Simulation summary

We ran r2SCAN on Ta2NbAl9 (space group C2/m) and found that its mean Ta-site bond distance (CN = 12) is 2.813 Å.
We ran PBEsol on monoclinic HfTa (space group Cm) and found that its mean Ta-site bond distance (CN = 12) is 3.035 Å.